Calculated properties

Crystal; Symmetry; Method; Remark; Result
MgAlGe; No. 62; r²SCAN; -; volume 18.4 Å³/atom
MgNi2RhC; No. 123; r²SCAN; -; "width of hyperbolic range 0.00 eV; mean interband ε2 from 800 to 2500 nm 31"
PtAu2F8; No. 14; r²SCAN; -; "hole mass (at 4° from the normal to the bc plane) 4.8 m_e; hole mass (at 4° from c) 6.6 m_e; hole mass (along b) 13 m_e"
RuCuZnGa; No. 47; r²SCAN; -; "absorption of a small sphere in water (400 to 700 nm) 18 μm²/μm³; absorption of a small sphere in water (700 to 1350 nm) 7.3 μm²/μm³"
Sr2CuAu4Ga3; No. 115; r²SCAN; -; "unscreened plasma energy of free electrons 5.16 eV; least unscreened plasma energy over polarisations 4.32 eV; lowest plasmon 10.61 eV; plasmonic quality −ε1/ε2 at 633 nm 0.76; sunlight absorbed by an opaque piece 31 %; daylight through a 10 nm film 28 %"
MgRuRhSi; No. 216; r²SCAN; metallic, and in good metals electrons carry most of the heat; "electronic thermal conductivity by Wiedemann Franz at 300 K 210 W/(m K); bulk over shear modulus 1.93; longitudinal sound speed 6.60 km/s; transverse sound speed 3.65 km/s; mean sound speed 4.07 km/s; Debye temperature 514 K; minimum lattice thermal conductivity 1.4 W/(m K)"
Ca2Ag3AsO6; No. 12; r²SCAN; -; "electron mass (at 4° from the normal to the ab plane) 0.28 m_e; electron mass (along b) 0.69 m_e; electron mass (at 4° from a) 0.82 m_e"
AgAu4; No. 12; r²SCAN; -; states at the Fermi level 0.25 per eV per atom
NaPb2NpBr8; No. 10; HSE06; -; calculated band gap 3.28 eV
TlMnCl4; No. 66; r2SCAN+U+rVV10; -; sizes of spin moments (with spin-orbit coupling, Mn) 3.75 μB
La4AgZn; P4/mmm; r²SCAN; -; "electrons per atom (filled shells, Zn 3d) 9.9; band centre from the Fermi level (filled shells, Zn 3d) -7.15 eV"
TiVInC; No. 186; r²SCAN; -; bulk modulus 141 GPa